compound & space group & case & method & remark & work function φ [eV] \\
\hline
AlCaGaZn$_2$ & No. 44 & (100) surface plane, slab thickness = 6.1 Å & r2SCAN+rVV10 & - & 3.83 \\
HfMoO$_4$ & No. 65 & (100) surface plane, slab thickness = 6.7 Å & r²SCAN & - & 5.05 \\
RuV$_8$ & No. 139 & (110) surface plane, slab thickness = 12.6 Å & WC & - & 4.40 \\
Al$_3$CuLa$_3$Pd$_2$ & No. 189 & (10-10) surface plane, slab thickness = 12.5 Å & r²SCAN & - & 2.44 \\
Mg3Y3Pd2Au & P-62m & (10-10) surface, 19.3 Å film & HSE & - & 3.12 \\
Ge$_4$ScTi & - & (010)-oriented slab, thickness t ≈ 9 Å (ordered-cell indices), La substitution at the outermost Sc sites & HSE & doubtful & 3.77 \\
Ba$_5$Ca & No. 38 & (010) surface plane, slab thickness = 8.5 Å & r²SCAN & - & 2.35 \\
IrPd$_3$Pt$_4$ & No. 139 & (100) surface plane, slab thickness = 5.8 Å & DFT-LDA & - & 5.71 \\
BaInO$_6$Te & No. 149 & (11-20) surface plane, slab thickness = 5.5 Å & DFT-LDA & - & 7.35 \\
Nb$_6$PdW & No. 139 & (100) surface plane, slab thickness = 6.9 Å & GGA-PBEsol & - & 4.46 \\
Ag$_2$CaMg$_4$ & No. 136 & (001) surface plane, slab thickness = 6.8 Å & r²SCAN & - & 3.48 \\
MgPdY & No. 189 & (10-10) surface plane, slab thickness = 6.4 Å & GAM & - & 3.10 \\
TaSn2 & Fddd & (010) surface, 9.8 Å film & r2SCAN+SOC & - & 4.03 \\
NiRhY$_3$ & No. 11 & (010) surface plane, slab thickness = 11.8 Å & r²SCAN & - & 3.06 \\
PdRb$_2$SSe & No. 44 & (100) surface plane, slab thickness = 5.6 Å & GGA-PBEsol & doubtful & 2.97 \\
Ag$_3$La$_4$Sn & No. 139 & (100) surface plane, slab thickness = 8.1 Å & r²SCAN & - & 3.10 \\
Y4InSe3 & I4/mmm & (100) surface, 5.8 Å film & GGA-PBEsol & - & 3.48 \\
AgS$_6$V$_3$ & No. 148 & (11-20) surface plane, slab thickness = 5.5 Å & GGA-PBEsol & - & 5.38 \\
Hf$_4$NO & No. 14 & (110) surface plane, slab thickness = 9.3 Å & DFT-LDA & - & 3.43 \\
BaAu2BiSb & P4/nmm & (100) surface, 7.4 Å film & HSE & - & 4.07 \\
Mo$_2$Sb$_3$ & No. 12 & (100) surface plane, slab thickness = 17.8 Å & GGA-PBEsol & - & 4.81 \\
Au$_5$Cu$_2$ & No. 15 & (001) surface plane, slab thickness = 10.9 Å & r2SCAN+SOC & doubtful: the cells may differ in a second way, such as a distortion that only some of them made, so their differences needn't come from the stated change & 5.01 \\
Au$_2$CsK$_2$ & - & (100)-oriented slab, thickness t ≈ 10 Å (ordered-cell indices), Na substitution at the outermost K sites & HSE & - & 2.44 \\
ordered ZrIn$_{0.5}$Al$_{0.5}$ & No. 119 & (100) surface plane, slab thickness = 4.1 Å & DFT-LDA & - & 4.06 \\
InTeS & P21/c & (110) surface, 8.4 Å film & r2SCAN+D4 & doubtful & 5.14 \\
Al$_2$CuGaHf$_3$Rh$_2$ & No. 38 & (010) surface plane, slab thickness = 6.2 Å & DFT-LDA & - & 4.05 \\
NbPt2 & Immm & (100) surface, 4.2 Å film & r2SCAN+SOC & - & 4.82 \\
Au3Cu3Ga & P63/m & (0001) surface, 11.2 Å film & GGA-PBEsol & - & 5.10 \\
Au$_3$Sn$_4$ & No. 12 & (100) surface plane, slab thickness = 3.8 Å & vdW-DF3-opt2 & - & 4.62 \\
Ti2RhSi2 & P4/mbm & (100) surface, 6.1 Å film & GGA-PBEsol & - & 4.23 \\
Fe$_2$LaSi & No. 166 & (11-20) surface plane, slab thickness = 4.0 Å & PBEsol+SOC & - & 3.68 \\
AgAuSb & No. 216 & (110) surface plane, slab thickness = 9.1 Å & GGA-PBEsol & - & 4.66 \\